compound & space group & functional & remark & formation energy from the elements [eV/atom] & measured \\
\hline
Zn$_{3}$CdS$_{3}$Se & R3m & WC & doubtful: it includes the strain energy of another functional's geometry & -0.58 & - \\
CuAgNiCo & Pmm2 & r2SCAN meta-GGA & - & 0.27 & - \\
Pb2Li2STeF2 & P4mm & r2SCAN+rVV10 & - & -1.60 & - \\
AlAu$_{3}$Mn$_{2}$ & P4mm & optB88-vdW & doubtful: it includes the strain energy of another functional's geometry & -0.10 & - \\
Al$_{3}$Co$_{4}$Ni$_{2}$ & P$\bar{3}$m1 & SevenNet-l3i5 (machine-learned potential) & - & -0.27 & - \\
CuYTe$_{2}$ & P$\bar{3}$m1 & RPA@r2SCAN & - & -1.01 & - \\
Co$_{2}$ReGe & Fm$\bar{3}$m & SevenNet-l3i5 (machine-learned potential) & - & 0.12 & - \\
Zn$_{2}$TlNaP$_{2}$ & P$\bar{3}$m1 & DFT (PBEsol) & - & -0.22 & - \\
η-Sn$_{4}$Au & Ccce & optB88-vdW & - & 0.01 & Sn4Au (η, Aea2): formation enthalpy -38.7 kJ/mol (273 K) \\
Zn$_{2}$Nb$_{3}$ & I4/mmm & DFT (PBEsol) & - & 0.05 & - \\
MnFePtNi9 & P4mm & PET-OMat-S (machine-learned potential) & - & -0.09 & - \\
Co$_{3}$Si$_{2}$ & P4/mmm & SevenNet-0 (machine-learned potential) & - & -0.40 & - \\
Zn$_{5}$PbS$_{6}$ & P3m1 & DFT-LDA & doubtful: it includes the strain energy of another functional's geometry & -0.80 & - \\
MoHgO$_{4}$ & P2/c & r2SCAN meta-GGA & - & -1.57 & - \\
Co5Pd4Ni & P3m1 & r2SCAN meta-GGA & doubtful: it includes the strain energy of another functional's geometry & 0.07 & - \\
TiBiF$_{6}$ & R$\bar{3}$ & DFT (PBEsol) & - & -2.83 & - \\